DD-PBE0 on HSE06 geometries run on rutile GeO2, defect pair of the germanium vacancy and a fluorine dopant on an oxygen site, charge -2, spin 1/2, about Cs symmetry, nucleus: Ge with 6 O at 1.75 to 1.98 Å, 4.32 Å from the atom with the most spin (remark: the isotropic part lacks core polarization) finished: isotropic ⁷³Ge hyperfine coupling a = 1.25 MHz, axial ⁷³Ge hyperfine coupling b (A∥ = a + 2b) = 0.01 MHz
DD-PBE0 on HSE06 geometries run on zinc blende Si0.5Ge0.5, interstitial carbon, an ordered alloy, charge +1, spin 1/2, about C2v symmetry, nucleus: Ge with 1 C at 1.88 Å and 2 Si at 2.33 Å, 1.88 Å from the atom with the most spin (remark: sensitive to the k-mesh; rough, as it's sensitive to the k-mesh; the isotropic part lacks core polarization) finished: isotropic ⁷³Ge hyperfine coupling a = 8.48 MHz, axial ⁷³Ge hyperfine coupling b (A∥ = a + 2b) = 0.21 MHz
PBEsol on HSE06 geometries run on Ge-I, vacancy, at the measured lattice, charge -2, spin 1, about C3v symmetry, nucleus: Ge with 4 Ge at 2.45 to 2.46 Å, 4.27 Å from the atom with the most spin, mean of 3 alike (remark: the ground state is unsure; probably depends on the cell's size; sensitive to the k-mesh; the isotropic part lacks core polarization) finished: isotropic ⁷³Ge hyperfine coupling a = -2.44 MHz, axial ⁷³Ge hyperfine coupling b (A∥ = a + 2b) = -0.62 MHz
DD-PBE0 on HSE06 geometries run on α-quartz SiO2 in P3221, Ge on Si's site next to P on Si's site, charge 0, spin 1/2, about C1 symmetry, nucleus: Ge with 4 O at 1.78 to 2.12 Å, part of the defect and with the most spin (remark: this charge is never the stable one; the isotropic part lacks core polarization) finished: isotropic ⁷³Ge hyperfine coupling a = -897 MHz, axial ⁷³Ge hyperfine coupling b (A∥ = a + 2b) = -16.9 MHz
DFT-HSE06 run on wurtzite AlN in P63mc, Ge on Al's site, charge 0, spin 1/2, about Cs symmetry, nucleus: Ge with 4 N at 1.97 to 2.00 Å, part of the defect and with the most spin (remark: this charge is never the stable one; the isotropic part lacks core polarization) finished: isotropic ⁷³Ge hyperfine coupling a = -588 MHz, axial ⁷³Ge hyperfine coupling b (A∥ = a + 2b) = -8.05 MHz
PBEsol on HSE06 geometries run on diamond cubic Si in Fd-3m, Ge on Si's site next to interstitial C, charge -1, spin 1/2, about Cs symmetry, nucleus: Ge with 4 Si at 2.41 to 2.47 Å, part of the defect, 3.97 Å from the atom with the most spin (remark: the isotropic part lacks core polarization) finished: isotropic ⁷³Ge hyperfine coupling a = 0.02 MHz, axial ⁷³Ge hyperfine coupling b (A∥ = a + 2b) = 0.02 MHz
PBEsol on HSE06 geometries run on hexagonal GaN, germanium dopant on a nitrogen site, charge +2, spin 3/2, about C3v symmetry, nucleus: Ge with 4 Ga at 2.39 to 2.41 Å, part of the defect and with the most spin (remark: the isotropic part lacks core polarization) finished: isotropic ⁷³Ge hyperfine coupling a = 3.18 MHz, axial ⁷³Ge hyperfine coupling b (A∥ = a + 2b) = -0.18 MHz
DFT-HSE06 run on β-Si3N4 in P63/m, defect pair of a germanium dopant on a silicon site and a carbon dopant on a nitrogen site, charge 0, spin 1/2, on the N site with 3 Si at a mean 1.73 Å, about Cs symmetry, nucleus: Ge with 3 N at 1.82 Å and 1 C at 1.86 Å, part of the defect, 1.86 Å from the atom with the most spin (remark: the isotropic part lacks core polarization) finished: isotropic ⁷³Ge hyperfine coupling a = 21.7 MHz, axial ⁷³Ge hyperfine coupling b (A∥ = a + 2b) = -0.72 MHz
DFT-HSE06 run on baddeleyite (ZrO2), germanium dopant on a zirconium site, charge -1, spin 1/2, about C1 symmetry, nucleus: Ge with 3 O at 1.84 to 1.87 Å, part of the defect and with the most spin (remark: this charge is never the stable one; the isotropic part lacks core polarization) finished: isotropic ⁷³Ge hyperfine coupling a = -1073 MHz, axial ⁷³Ge hyperfine coupling b (A∥ = a + 2b) = -15.7 MHz
DD-PBE0 on HSE06 geometries run on α-Al2O3 in R-3c, Ge on Al's site, charge -2, spin 1/2, about C3 symmetry, nucleus: Ge with 3 O at 2.05 Å, part of the defect and with the most spin (remark: this charge is never the stable one; the isotropic part lacks core polarization) finished: isotropic ⁷³Ge hyperfine coupling a = 42.8 MHz, axial ⁷³Ge hyperfine coupling b (A∥ = a + 2b) = -44.3 MHz